Computed values

Ga6NP5 in P3m1 (+1% biaxial strain parallel to (0001), zero out-of-plane strain) was studied in GFN1-xTB (tight binding), where its strain energy Es equals 2.231 meV per atom and its mean in-plane normal stress in the tension-positive convention equals 1.661 GPa.
Within DFT (r2SCAN), Pd2Pb in P63/mmc (+2% biaxial strain in the (0001) plane, other dimensions held) is found to have a strain energy Es of 13.11 meV per atom and a mean in-plane normal stress in the tension-positive convention of 5.407 GPa.
Within MACE-MPA-0 (machine-learned potential), intermetallic Ca2Ni6Cu3Ag in Imm2 (+1.5% strain applied along the [001] axis) is found to have a strain energy Es of 1.262 meV per atom and a uniaxial normal stress (compression negative) of 1.794 GPa.
intermetallic La2Fe17 in R-3m (under biaxial strain of +2% in the (0001) plane) was studied in MACE-MPA-0 (machine-learned potential), where its strain energy Es equals 7.042 meV per atom and its mean in-plane normal stress in the tension-positive convention equals 3.912 GPa.
Within PET-OMat-S (machine-learned potential), intermetallic Fe2Rh5Pt in I4/mmm (under biaxial strain of +3% in the (001) plane) is found to have a strain energy Es of 19.14 meV per atom and a mean in-plane normal stress in the tension-positive convention of 7.375 GPa.
ferroelectric orthorhombic HfO2 (-1.5% strain applied along the [001] axis) was studied in PET-OMat-S+D3(BJ) (machine-learned potential), where its strain energy Es equals 2.627 meV per atom and its uniaxial normal stress (compression negative) equals -5.037 GPa.
Within rigid-ion Morse (force field), Al4ZrTi2O12 in R-3 (-1.5% uniaxial strain along [11-20]) is found to have a strain energy Es of 2.160 meV per atom and a uniaxial normal stress (compression negative) of -4.746 GPa.
Within DFT (r2SCAN), Cs2NaScCl6 double perovskite in Fm-3m (under biaxial strain of +2% in the (001) plane) is found to have a strain energy Es of 3.303 meV per atom and a mean in-plane normal stress in the tension-positive convention of 0.860 GPa.